First-principles data

In4Al3Sb4As3 in Imm2 / GGA-PBEsol / calculated min. direct gap 0.174 eV
Li3NbO4 in I-43m / GW (G₀W₀@r2SCAN) / calculated min. direct gap 6.334 eV / median of the optical transition energies 11.08 eV
Hf3ZrNi4Ga2Sb2 in C2, +2.4% uniaxial strain along [001] / TASK / calculated min. direct gap 0.648 eV
AgAl3Bi2Se2 in P-4m2 / sX-LDA (remark: doubtful: the gap is so narrow that the bands may be crossed or inverted) / calculated min. direct gap 0.026 eV